Simulation summary

Within r2SCAN+rVV10, the reaction Ge-H* + Ti(OiPr)4 → Ge-OiPr* + TiH(OiPr)3 (ligand's swap with surface hydrogen) on H-terminated Ge(100)-(2×1) with one H per dimer atom (cell cross-section 1.28 nm² parallel to the surface) is found to have a r(Ge-O), bond formed, in the product geometry of 1.79 angstrom. A tantalum–barium defect pair (Ta_Hf–Ba_Hf) in monoclinic HfO2 [P21/c] (net magnetization 0 μB (q = +1), 1 μB (q = 0)) was studied in HISS + one-dimensional multiphonon theory with HSE06 coupling (remark: a lower electronic state was found; one charge is never the lowest (negative U); the carrier changes its orbital on the way; the host also self-traps holes; such values missed their lab check badly, and real capture can be far faster), where its hole capture cross section by direct multiphonon emission at room temperature for the defect in charge state 0 equals 3.3e-17 cm². AlH3Cl* → AlH2Cl* + H* on Al/Cu-terminated η2-CuAl(001) (axes b < c < a) was studied in harmonic transition-state theory on RPBE//rev-vdW-DF2, where its log10 of the forward rate coefficient in s⁻¹ at 200 °C equals 6.4, its log10 of the forward rate coefficient in s⁻¹ at 300 °C equals 7.5, its log10 of the forward rate coefficient in s⁻¹ at 400 °C equals 8.3 and its log10 of the reverse reaction rate per site in s⁻¹ at unit coverages and 300 °C equals 8.7. A Zn atom (bonded to 4 O; 2.79 Å from the defect) at an O vacancy holding one H (charge -1; as H on metal; the missing O was bonded to 1 In and 2 Ga; nearest metals In at 1.8 Å, Ga at 1.8 Å, Ga at 2.4 Å, Zn at 2.8 Å and In at 2.9 Å) in amorphous InGaZnO_x (In/Ga/Zn molar ratio 2/3/1) was studied in DFT-r2SCAN (remark: such values missed their lab check; a learned potential made the glass; metals trap two of the electrons, and in HSE06 such forms are almost never as stable as charge +1), where its C_Q (e²qQ/h) of ⁶⁷Zn equals 21.2 MHz and its ηQ equals 0.55. Decohesion at a (100) layer of chromium atoms substituting for copper in cubic Cu [Fm-3m] (3.92 Cr atoms/nm² (1 per 4 primitive surface cells), charge-neutral supercell, cleaved between atomic layers 1.79 Å apart) was studied in DFT-r2SCAN, where its largest site magnetic moment with the two halves pulled rigidly apart by 0.25 Å equals 3.29 μ_B, its largest site magnetic moment with the two halves pulled rigidly apart by 0.45 Å equals 3.34 μ_B, its largest site magnetic moment with the two halves pulled rigidly apart by 0.58 Å equals 3.37 μ_B, its largest site magnetic moment with the two halves pulled rigidly apart by 0.65 Å equals 3.38 μ_B, its largest site magnetic moment with the two halves pulled rigidly apart by 0.9 Å equals 3.42 μ_B and its largest site magnetic moment with the two halves pulled rigidly apart by 1.4 Å equals 3.46 μ_B. An O atom (of a hydroxyl; neighbours Ga at 2.08 Å (which has 5 O), In at 2.23 Å (6 O), In at 2.33 Å (5 O); H at 0.973 Å; 0.97 Å from the defect) at interstitial H (charge +1; as a hydroxyl; nearest metals Ga at 2.5 Å, In at 2.7 Å, Ga at 2.8 Å, Zn at 2.8 Å and In at 2.9 Å) in amorphous InGaZnO_x (In/Ga/Zn molar ratio 2/2/1) (spectral broadening 1 eV, measured ZnO peak used as the energy calibration standard) was studied in r2SCAN with a full core hole (remark: such values missed their lab check; a learned potential made the glass), where its O K-edge XANES onset energy at σ = 0.25 Mb equals 533.91 eV, its center of gravity of the O K-edge absorption from 528 to 548 eV equals 539.20 eV, its 1st peak energy in O K-XANES (of 3 peaks) equals 536.3 eV, its photon energy of O K-edge absorption peak 2 of 3 equals 538.8 eV and its energy of the 3rd of 3 peaks in the O K-edge XAS spectrum equals 540.5 eV. Within LAK on r2SCAN geometries, a Zn atom (bonded to 4 O; 3.95 Å from the defect) at interstitial H (charge +1; as a hydroxyl; nearest metals Zn at 2.3 Å, In at 2.4 Å, Ga at 2.6 Å, In at 2.6 Å and Ga at 2.8 Å) in amorphous InGaZnO_x (In/Ga/Zn molar ratio 1/2/1) (remark: such values missed their lab check; a learned potential made the glass) is found to have a C_Q (e²qQ/h) of ⁶⁷Zn of 14.7 MHz. Within r2SCAN+rVV10, initially bare monoclinic ZrO2(-111), after adsorbing 3.0 HF per nm² (1.33 nm² cell) (remark: a rebuilt layer, which a real surface needn't reach) is found to have a change in vacuum level on surface modification, aligned to the potential in the slab interior of -0.23 eV. Within rev-vdW-DF2, an ordered monolayer of the phosphonic acid C6H7O3P (R-PO(OH)2 → RPO3H* + H*, R = phenyl, H* on a surface anion) on bare rutile GeO2(110) (3.74 molecules per nm², 2 per cell) (remark: this kind of calculation missed its lab check; sensitive to the slab's thickness; such tilts were far too large; a proton has passed between the heads, so the equation gives their average form) is found to have an average tilt of the tails away from the perpendicular to the surface of 33.5 degrees. An ordered monolayer of the thiol C18H38S (R-SH → RS* + ½ H2, R = octadecyl) on bare (100) surface of ZrN was studied in BEEF-vdW on rev-vdW-DF2 geometries (remark: not checked against measurements; a small difference, which magnifies errors), where its differential reaction energy per molecule from 3.18 to 3.82 molecules/nm² (negative = favorable) equals -3.2 eV and its differential reaction energy per molecule from 3.82 to 4.77 molecules/nm² (negative = favorable) equals -3.1 eV. The reaction Si-O + HCl → Si-Cl + H-O of one molecule with one Si-O bond in La2Si2O7 with an amorphous structure (attack at the Si of one SiO4 unit, 1.66 Å bond taken as typical, leaving O shared by 2 Si with a bridging angle of 118°) was studied in rev-vdW-DF2 on r2SCAN+rVV10 geometries (remark: the same calculation in r2SCAN+rVV10 missed its lab check on reaction energies; a learned potential made the glass; other bonds change too; the search is unsure in glasses with a metal; the molecule splits at another bond first), where its ΔrE relative to the infinitely separated molecule and glass, negative if exoergic equals 1.40 eV. The reaction O-Mn(C5H5)* + H2 → O-MnH* + CpH (co-reactant's ligand exchange; following O-H* + MnCp2 → O-Mn(C5H5)* + CpH; the grafted Mn is bonded to one O and one OH of the surface) on α-cristobalite SiO2(101) with 4.9 Q3 silanols (single Si-OH) per nm² (cell cross-section 1.63 nm² parallel to the surface) was studied in ωB97M-V//r2SCAN+rVV10 (remark: r2SCAN+rVV10 missed its lab check on barriers; a lower path may exist; a second program differs on some of this step's energies; the reference surface isn't in its lowest form; the reference surface relaxed to a lower form), where its barrier height referenced to the adsorbed state equals 1.34 eV, its transition state energy with respect to the isolated reactants equals 1.25 eV, its barrier for the back reaction of the adsorbed products equals 0.82 eV and its Ea,overall incl. desorption (largest energy increase from any state to a later one) equals 1.34 eV. Cleavage fracture on (011) planes in orthorhombic TiSi2 [Cmcm] (C49 structure, a < c < b, corrugated cleavage plane with the two sides interlocking by 0.40 Å, Si-terminated on both sides) was studied in PBEsol on rescaled r2SCAN geometries (remark: not checked against measurements; this cut was chosen for its relaxed work, and a flat one may break fewer bonds), where its unrelaxed cleavage energy (total for both faces) equals 4.01 J/m2 and its critical stress σc for rigid cleavage, estimated at the r²SCAN peak-stress opening equals 34.2 GPa. gaseous Mn(SiH3)(CO)4⁻ (doublet, anion of: tetracarbonyl(silyl)manganese) was studied in ωB97X-D3(BJ), where its Mn–Si separation equals 2.342 angstrom, its shortest centre–ligand Mn–C bond distance equals 1.782 angstrom, its longest Mn(center)–C(ligand) distance equals 1.814 angstrom, its smallest C–Mn–C bond angle equals 97 degrees, its largest angle subtended at Mn by two C atoms equals 154 degrees and its minimum bond angle θ(C–Mn–Si) equals 82 degrees. A Zn atom (bonded to 4 O; 3.41 Å from the defect) at interstitial H (charge -1; as H on metal; nearest metals Zn at 1.7 Å, In at 2.0 Å, Zn at 2.7 Å, In at 2.8 Å and Zn at 2.9 Å) in indium zinc oxide (amorphous, 1 In per 2 Zn) was studied in DFT-r2SCAN (remark: such values missed their lab check; a learned potential made the glass; usually not the lowest form at this charge; includes a lasting rearrangement of the glass), where its C_Q (e²qQ/h) of ⁶⁷Zn equals -23.3 MHz and its ηQ equals 0.69. Within HISS, interstitial H near the interface of HfO2 on Si(001) (0.1 Å into the amorphous HfO2 from interface 2, the lower (001) face of Si against HfO2, bonded to 1 O at charge +1, bonded to 1 H at charge -1) (remark: one site in one model; one charge is only metastable; its rebonding leaves an atom further out short of a bond; its depth differs with its charge; the same calculation in HSE06 missed its lab check) is found to have an ε(+1/0) − E_VBM, Si of 1.72 eV. The etch step CCl4(g) → CCl3 (near the surface, with no covalent bond to it) + Cl (on 1 Sn), where the CCl3 is held as a cation (CCl4 breaking its C-Cl bond) on bare rutile SnO2(110) (1.29 nm² cell) was studied in r2SCAN+rVV10 (remark: sensitive to the slab's thickness; the product is barely a minimum; charges from the smooth valence density), where its Bader charge summed over all atoms from the incoming gas in the adsorbed-product configuration equals 0.16 e. Within transition-state theory on r2SCAN+rVV10, the etch step (*C)2(*CH)CH + HF(g) → (*C)2CHF + *CH2 (HF breaking the C-C dimer bond) on diamond(100)-(2×1) with 1 H per dimer carbon (2 per dimer) (computational cell spanning 1.01 nm² in the surface plane) (remark: this method missed its lab check on barriers) is found to have a log10 reaction rate (s⁻¹ per free site, from gas, 1 Torr, 25 °C) of -38.4, a log10 reaction rate (s⁻¹ per free site, from gas, 1 Torr, 250 °C) of -20.4, a log10 reaction rate (s⁻¹ per free site, from gas, 1 Torr, 600 °C) of -10.7, a log10(k/s⁻¹) for barrier crossing from the adsorbed state at 25 °C of -32.6 and a log10(k/s⁻¹) for barrier crossing from the adsorbed state at 250 °C of -13.6. Within PBE0-D3(BJ)//ωB97X-D3(BJ), the gas-phase protolysis Rh(hfac)(CO)2 + (CH3)2NNH2 → Rh(CH3N(CH3)NH)(CO)2 + Hhfac (Hhfac: hexafluoroacetylacetone (enol), hfac: hexafluoroacetylacetonate) (remark: the same calculation in ωB97M-V missed its lab check on transition metals' reaction enthalpies) is found to have a 298 K reaction enthalpy of 61.1 kJ/mol. Within ωB97M-V/SMD//B3LYP-D4, aqueous-phase scission of the germanium–silicon bond in GeH2(SiH3)-SiH3 (a molecular model for SiGe) by the F⁻ ion (1 additional explicit water molecule(s), etchant 1 mol/L, direct mechanism without adduct) (remark: this method missed its lab check; with so few waters the separated reactants lie too high, so the etchant seems too reactive) is found to have a Gibbs free energy of association of the separated reactants into the reactant complex at 25 °C of 28.9 kJ/mol, a Gibbs energy of the first transition state relative to the separated reactants (Ge-F forms, Ge-O forms and Ge-Si breaks, 25 °C) of 126.0 kJ/mol, a Gibbs free energy of the intermediate (bond cleaved, new group on the central atom) relative to the separated reactants at 25 °C of 121.5 kJ/mol, a ΔG(separated reactants → TS2) at 25 °C (H transfer) of 134.0 kJ/mol and a ΔG of the product complex vs. separated reactants (25 °C) of 30.7 kJ/mol. (Sc, Mo) co-doped monoclinic HfO2 (P21/c) with 6.25% Sc and 3.12% Mo on the cation sites (cell and ions relaxed to zero stress, single Hf29Sc2MoO64 SQS cell) was studied in HSE06 on r2SCAN+rVV10 geometries (remark: not checked against measurements), where its ΔE vs. Pca2_1 equals -66.8 meV per formula unit. the aqueous hydrolysis of the Si–N bond in the silicon nitride cluster model Si(NHSiH3)2F–NHSiH3, assisted by acetic acid (3 additional explicit H₂O, etchant at 1 mol L⁻¹, associative reaction path) was studied in ωB97M-V/SMD//B3LYP-D4 (remark: this method missed its lab check), where its ΔE(IM3, adduct) relative to separated reactants equals -60.3 kJ/mol, its electronic energy ΔE of transition state 4 (Si–N bond rupture) referenced to the free reactants equals -45.6 kJ/mol and its ΔEel(separated reactants → product complex) equals -61.1 kJ/mol. An O atom (bonded to 3 Al at 1.77 to 1.82 Å; 1.4 Å into the amorphous Al2O3 from the interface) in a stack of Al2O3 on InGaZnO4 (both amorphous) was studied in r2SCAN ΔSCF on HSE06 geometries (remark: atoms' shifts narrowly missed their lab check; one small model of the interface), where its ΔBE(O 1s) vs. the amorphous Al2O3 interior mean equals 0.76 eV. A C atom (bonded to 3 H and Al; one of 2 alike) of intact adsorbed AlMe2(OiPr) on 4H-SiC(0001), with one OH on each top Si atom (coverage 1.02 per nm²) was studied in r2SCAN ΔSCF on r2SCAN+rVV10 geometries (remark: its lab check passed, but had no case like this; an idealized termination), where its C 1s BE (vs. E_vac of the adsorbate-free surface, one-point calibration to experiment) equals 287.80 eV, its C 1s relative binding energy (substrate line set to zero) equals 0.15 eV, its C 1s core-level shift excluding final-state screening, relative to the same line of the substrate equals -1.64 eV and its C 1s core-level shift from the substrate line (final-state part only) equals 1.79 eV. Within RPBE on r2SCAN geometries, vacancy-mediated palladium diffusion in cubic ScAl [Pm-3m] (substitutional on the Al site, paired with V_Al) (remark: not checked against measurements; the whole cell distorts, so it may depend on the cell's size; an upper bound; activation energies built on it missed their lab check) is found to have an Em (3D) of 2.45 eV and an energy of the highest solute–vacancy exchange transition state above the lowest-energy solute–vacancy pair of 2.17 eV. adsorbed AlI3 → adsorbed AlI2 + adsorbed I on Al/Sc-terminated Al3Sc(111) bearing 2.5 Me-amd ligands per nm² (2.03 nm² cell, Me-amd: N,N'-dimethylacetamidinate) was studied in RPBE//rev-vdW-DF2, where its TS energy vs. gas-phase reactant equals -0.11 eV. A silicon–carbon defect pair (Si_B–C_B) in cubic BN (q = +1, S = 1/2, approximate Cs symmetry) was studied in PBEsol on HSE06 geometries (remark: this charge is never the stable one), where its net spin magnetization summed over all B sites equals 0.21 electrons, its net spin magnetization summed over all C sites equals 0.52 electrons, its net spin magnetization summed over all N sites equals 0.26 electrons and its net spin magnetization summed over all Si sites equals 0.01 electrons. Within RPBE, one adsorbed N atom on an Nb(100) substrate (remark: the same calculation in r2SCAN+rVV10 missed its lab check on barriers) is found to have a hopping diffusion barrier E_hop along the lowest-barrier direction of 1.577 eV. a lone Cu ad-atom directly on GaAs(110), with no layer in between was studied in transition-state theory on HSE06//r2SCAN+rVV10 with r2SCAN+rVV10's prefactor (remark: the same calculation in r2SCAN+rVV10 missed its lab check on barriers; the adatom is metastable, as it's lower once it enters or rearranges the surface; the program warned about an electronic state; the prefactor is assumed, and may be tenfold off), where its k_hop,2 per path, second-easiest direction (T = 25 °C) equals 3400 s⁻¹, its k_hop,2 per path, second-easiest direction (T = 100 °C) equals 200000 s⁻¹, its k_hop,2 per path, second-easiest direction (T = 250 °C) equals 2.1e+07 s⁻¹ and its k_hop,2 per path, second-easiest direction (T = 400 °C) equals 2.8e+08 s⁻¹. the reaction NiCl2* + Si* → NiCl* + SiCl* on Ni/Si-terminated NiSi(111) precovered with 2.6 Si per nm² (1.16 nm² of surface per periodic cell) was studied in rev-vdW-DF2, where its TS Ni···Cl distance (bond cleavage) equals 2.25 angstrom, its Cl-Si separation at the saddle point for the nascent bond equals 3.25 angstrom, its imaginary frequency of the transition state (magnitude, rigid slab) equals 50 cm-1, its q_ads(TS), net Bader charge equals -0.99 e and its E_ZPE(TS) − E_ZPE(IS) equals -0.01 eV. Interstitial Fe in wurtzite ZnO [P63mc] (charge +3, 5 unpaired electrons, no free-carrier scattering, 1e20 defects/cm³) was studied in r2SCAN + T-matrix and Boltzmann transport (remark: this method missed its lab check on dopants that give free carriers; the defect's scattering is probably a little low; leaves out scattering by the defect's spin or reorientation; the longest shear waves are probably too slow), where its mean phonon-defect scattering rate τ⁻¹ at a frequency of 0.5 THz equals 0.31 ns⁻¹ and its mean phonon-defect scattering rate τ⁻¹ at a frequency of 1 THz equals 4.2 ns⁻¹. Iridium incorporated on the yttrium sublattice (Ir_Y) in YAG (Y3Al5O12) (atoms exchanged with reservoirs of the pure elements) was studied in DFT-HSE06 (remark: a hybrid suits this metal reservoir poorly; not checked against measurements), where its formation energy for EF in the middle of the band gap equals 10.90 eV, its ground-state defect charge for EF − EV = Eg/2 equals 0.00 e, its formation energy at the VBM for charge state +3 equals 6.69 eV, its formation energy at the VBM for charge state +2 equals 6.86 eV, its formation energy at the VBM for charge state +1 equals 8.10 eV and its formation energy at the VBM for charge state 0 equals 10.90 eV.